Task: estimate the r2SCAN+rVV10 result for CuHg2GaS4 in I-42m.
Answer: density 6.33 g/cm³ and cohesive energy 3.06 eV/atom

Q: What does r2SCAN meta-GGA give for Hf3O in R-3c?
A: The density is 13.36 g/cm³, the energy above competing phases is 6 meV/atom, the cohesive energy is 6.94 eV/atom and the states at Fermi level is 0.25 per eV per atom.

Q: What does r2SCAN+rVV10 give for Ag3SbSe2S2 in C2?
A: The density is 5.69 g/cm³, the energy above competing phases is 44 meV/atom and the cohesive energy is 3.11 eV/atom.

Task: estimate the r2SCAN meta-GGA result for Y2Ge in Pnma.
Answer: density 5.34 g/cm³, energy above competing phases 60 meV/atom, cohesive energy 4.80 eV/atom and states at Fermi level 0.36 per eV per atom

Task: estimate the r2SCAN meta-GGA result for CsCu5Se3 in Pmma.
Answer: density 6.16 g/cm³, energy above competing phases 10 meV/atom and cohesive energy 3.50 eV/atom

Task: estimate the r2SCAN+U result for MnGa(BO3)2 in P-1.
Answer: density 4.54 g/cm³ and energy above competing phases 10 meV/atom

Task: estimate the r2SCANh result for TmCuSe2 in P3m1.
Answer: density 7.21 g/cm³ and energy above competing phases -1 meV/atom
Experiment gives TmCuSe2 (trigonal, P-3) a density of 7.04 g/cm³ (direct density measurement).

Task: estimate the r2SCAN meta-GGA result for Ga2Te3 in Imm2.
Answer: density 5.37 g/cm³, energy above competing phases 10 meV/atom and cohesive energy 2.89 eV/atom
Measurements on Ga2Te3 (F-43m) find a cohesive energy of 3.04 eV per atom (heats of formation). Measurements on Ga2Te3 (α, F-43m) find a density of 5.57 g/cm³ (300 K).

Q: What does r2SCAN meta-GGA give for Ag2GaAlO4 in P-3m1?
A: The density is 6.80 g/cm³, the energy above competing phases is 9 meV/atom and the cohesive energy is 4.72 eV/atom.

Task: estimate the r2SCAN meta-GGA result for Hf6O2N in P-31m.
Answer: density 13.49 g/cm³, energy above competing phases 39 meV/atom, cohesive energy 7.11 eV/atom and states at Fermi level 0.45 per eV per atom

Q: What does r2SCAN+U give for Na2Ni3O5 in P-1?
A: The density is 5.24 g/cm³ and the energy above competing phases is 11 meV/atom.

Q: What does rev-vdW-DF2 give for Pr3Nd2N4 in P-3m1?
A: The density is 7.24 g/cm³, the energy above competing phases is 6 meV/atom and the states at Fermi level is 0.43 per eV per atom.

Task: estimate the r2SCAN meta-GGA result for Hf4AlC2 in Cmcm.
Answer: density 11.38 g/cm³, energy above competing phases 69 meV/atom, cohesive energy 7.06 eV/atom and states at Fermi level 0.39 per eV per atom

Q: What does r2SCAN meta-GGA give for Ni3As2 in Ibam?
A: The density is 8.21 g/cm³, the energy above competing phases is 31 meV/atom, the cohesive energy is 4.19 eV/atom and the states at Fermi level is 0.45 per eV per atom.
Measurements on Ni3As2 (tetragonal) find a density of 7.86 g/cm³ (273 K).

Q: What does r2SCAN+rVV10 give for Ag2InGaS4 in I-4?
A: The density is 4.83 g/cm³, the energy above competing phases is 0 meV/atom and the cohesive energy is 3.63 eV/atom.

Q: What does r2SCAN meta-GGA give for ordered Ga0.75Al0.25P in I-42m?
A: The density is 3.68 g/cm³, the energy above competing phases is 3 meV/atom and the cohesive energy is 3.79 eV/atom.

Q: What does r2SCAN meta-GGA give for ZrSnSe4 in Imm2?
A: The density is 5.24 g/cm³, the energy above competing phases is 56 meV/atom and the cohesive energy is 4.12 eV/atom.

Q: What does r2SCAN meta-GGA give for Co3Ni4 in I4/mmm?
A: The density is 9.22 g/cm³, the energy above competing phases is 19 meV/atom, the cohesive energy is 4.69 eV/atom and the states at Fermi level is 0.88 per eV per atom.

Task: estimate the HSE06 hybrid DFT result for La5RuTe4 in I4/m.
Answer: density 6.54 g/cm³

Task: estimate the r2SCAN meta-GGA result for BiCoTeO6 in P-31c.
Answer: density 7.32 g/cm³, energy above competing phases -52 meV/atom and cohesive energy 4.19 eV/atom

Q: What does r2SCAN+rVV10 give for CaTi2SnO6 in Pmc21?
A: The density is 4.94 g/cm³, the energy above competing phases is 63 meV/atom and the cohesive energy is 6.26 eV/atom.

Task: estimate the r2SCAN meta-GGA result for Fe2NiB in Pnma.
Answer: density 7.72 g/cm³, energy above competing phases 73 meV/atom, cohesive energy 5.18 eV/atom and states at Fermi level 0.49 per eV per atom

Q: What does r2SCAN meta-GGA give for Zr6NiSb2 in P-62m?
A: The density is 7.34 g/cm³, the energy above competing phases is -46 meV/atom, the cohesive energy is 5.53 eV/atom and the states at Fermi level is 0.73 per eV per atom.

Task: estimate the r2SCAN meta-GGA result for spinel ZnIn2O4.
Answer: density 6.71 g/cm³, energy above competing phases 33 meV/atom and cohesive energy 4.28 eV/atom

Q: What does r2SCAN meta-GGA give for TiRu3O8 in Immm?
A: The density is 6.28 g/cm³, the energy above competing phases is 43 meV/atom, the cohesive energy is 5.54 eV/atom and the states at Fermi level is 0.21 per eV per atom.

Q: What does r2SCAN meta-GGA give for Sr2Sn3O8 in P63mc?
A: The density is 5.43 g/cm³, the energy above competing phases is 126 meV/atom and the cohesive energy is 4.99 eV/atom.

Q: What does r2SCAN+rVV10 give for Na3ErI6 in C2?
A: The density is 4.47 g/cm³ and the energy above competing phases is 10 meV/atom.

Q: What does r2SCAN+rVV10 give for SbTe in P-3m1?
A: The density is 6.39 g/cm³, the energy above competing phases is 2 meV/atom, the cohesive energy is 2.76 eV/atom and the states at Fermi level is 0.018 per eV per atom.

Task: estimate the r2SCANh result for Ta3O2 in Aem2.
Answer: density 13.49 g/cm³ and energy above competing phases 83 meV/atom

Task: estimate the r2SCAN meta-GGA result for Ba2ZnF6 in Cmce.
Answer: density 5.56 g/cm³ and cohesive energy 4.87 eV/atom

Q: What does r2SCAN meta-GGA give for NaAg3HfTe4 in P-43m?
A: The density is 5.85 g/cm³, the energy above competing phases is 8 meV/atom and the cohesive energy is 3.37 eV/atom.

Task: estimate the r2SCAN meta-GGA result for La2MnPd9 in P4/mmm.
Answer: density 10.28 g/cm³, energy above competing phases 31 meV/atom, cohesive energy 4.64 eV/atom and states at Fermi level 0.50 per eV per atom